{"compound": "AlCpI adsorbed on Al-terminated NiAl(100)", "method": "rev-vdW-DF2", "remark": "an adsorbate's ring lies on the surface, and has nearly left its metal; some starts fell apart, so it may be short-lived", "shortest bond between an Al atom of the adsorbate and an Al atom of the surface [angstrom]": 2.55, "minimum adsorbate–surface C–Al distance [angstrom]": 2.03, "minimum adsorbate–surface I–Al distance [angstrom]": 2.81, "aluminum–carbon bond length in the adsorbate [angstrom]": 1.98, "longest intra-adsorbate C-C bond length [angstrom]": 1.57, "aluminum–iodine bond length in the adsorbate [angstrom]": 2.74}
{"compound": "Al(CH3CH(CH2)CH3)2(EtCp) adsorbed on Al/Ru-terminated RuAl(110)", "method": "rev-vdW-DF2", "remark": "an adsorbate's ring lies on the surface, and has nearly left its metal; some starts fell apart, so it may be short-lived", "shortest bond between an Al atom of the adsorbate and an Al atom of the surface [angstrom]": 2.62, "minimum adsorbate–surface Al–Ru distance [angstrom]": 2.62, "minimum adsorbate–surface C–Ru distance [angstrom]": 2.20, "minimum adsorbate–surface H–Ru distance [angstrom]": 1.95, "minimum adsorbate–surface C–Al distance [angstrom]": 2.52, "largest Al-C bond length inside the adsorbate [angstrom]": 2.07}
{"compound": "Al(C2H5)Cp adsorbed on Al-terminated Ni2Al3(10-11)", "method": "rev-vdW-DF2", "remark": "an adsorbate's ring lies on the surface, and has nearly left its metal", "shortest bond between an Al atom of the adsorbate and an Al atom of the surface [angstrom]": 2.55, "minimum adsorbate–surface C–Al distance [angstrom]": 2.09, "largest Al-C bond length inside the adsorbate [angstrom]": 2.38, "longest intra-adsorbate C-C bond length [angstrom]": 1.56}
{"compound": "Al(CH3) adsorbed on Al-terminated Al3Ti(110) precovered with 5.7 Al(CH3) per nm²", "system": "cell cross-section 1.4 nm^2", "method": "rev-vdW-DF2", "remark": "the layer has a lower arrangement that the search missed; the search may have missed a lower arrangement of the layer", "shortest bond between an Al atom of the adsorbate and an Al atom of the surface [angstrom]": 2.57, "aluminum–carbon bond length in the adsorbate [angstrom]": 1.98, "carbon–hydrogen bond length in the adsorbate [angstrom]": 1.10}
{"compound": "AlCl3* on Al-terminated θ-CuAl2(001) with 2.2 dmap/nm²", "system": "1.83 nm² cell, dmap: 1-dimethylamino-2-propoxide", "method": "rev-vdW-DF2", "remark": "the surface itself rearranges; the layer rearranges into a higher form than its reference, and a lower one may exist", "shortest bond between an Al atom of the adsorbate and an Al atom of the surface [angstrom]": 2.57, "minimum adsorbate–surface Cl–Al distance [angstrom]": 2.53, "largest Al-Cl bond length inside the adsorbate [angstrom]": 2.31}